HSE06 on r2SCAN+rVV10 geometries run on a free-standing (010) film of 6 cation layers cut from polar orthorhombic (Pca21) HfO2, polar axis c, with 2 × (O replaced by 2 F) on each face per 26 Å² cell (remark: not checked against measurements; the k-mesh can miss a band edge) finished: VBM depth below the mean vacuum level of the two faces = 8.34 eV, electron affinity averaged over both surfaces = 2.41 eV, calculated bandgap (counting any surface states) = 5.92 eV
r2SCAN+rVV10 run on t-Hf0.5Zr0.5O2 (112) slab in vacuum (P42/nmc, 8 cation layers), indexed on a 3.6 × 3.6 × 5.2 Å cell, Hf and Zr in alternate planes, at -1.5% biaxial strain, bare (remark: not checked against measurements; the k-mesh can miss a band edge) finished: ionisation energy on the higher-vacuum-level side = 5.98 eV, lower of the two faces' vacuum levels minus the valence band edge energy = 5.92 eV, electron affinity Eea of the termination with the higher vacuum energy = 2.60 eV, lower-vacuum-level-side electron affinity = 2.54 eV, calculated bandgap (counting any surface states) = 3.38 eV
r2SCAN+rVV10 run on free-standing (111) slab of monoclinic (P21/c) ZrO2 with 4 cation layers, bare (remark: the same calculation in HSE06 missed its lab check; the k-mesh can miss a band edge) finished: ionization energy from the bulk VBM averaged over both surfaces = 7.23 eV
one-shot HSE06 on r2SCAN+rVV10 orbitals and geometries run on free-standing (110)-cut membrane of rutile-structured TiO2 (P42/mnm) comprising 4 cationic layers, 2×1 cell, with 2 × (O added as a peroxide) on each face per 38 Å² cell (remark: this method missed its lab check; the k-mesh can miss a band edge) finished: ionization energy from the bulk VBM averaged over both surfaces = 8.41 eV
HSE06 on r2SCAN+rVV10 geometries run on free-standing wurtzite (P6_3mc) AlN(0001) slab with 4 cation layers, 2×2 cell, with 3 × (OH⁻ added on the positive face and H⁺ added on the negative face) per 33 Å² cell (remark: not checked against measurements; sensitive to the arrangement of H; the k-mesh can miss a band edge) finished: IP of the P+ surface = 5.36 eV, ionisation energy at the polarisation's negative face = 4.15 eV, electron affinity E_vac − EC on the side with positive bound polarization charge = 2.02 eV, EA (negative polar face) = 0.80 eV, calculated bandgap (counting any surface states) = 3.35 eV
r2SCAN+rVV10 run on free-standing (100) nanosheet of β-Ga2O3 (C2/m) containing 6 layers of cations, indexed on a 12.2 × 3.0 × 5.8 Å cell, 2×1 cell, with 1 × (O added as a peroxide) on each face per 35 Å² cell (remark: the same calculation in HSE06 missed its lab check; the k-mesh can miss a band edge) finished: ionization energy from the bulk VBM averaged over both surfaces = 7.95 eV